Computed values

According to BLYP, AsBaLuO6Sr in #216 (remark: doubtful) has a hole eff. mass (directional harmonic avg.) of 1.564 mₑ.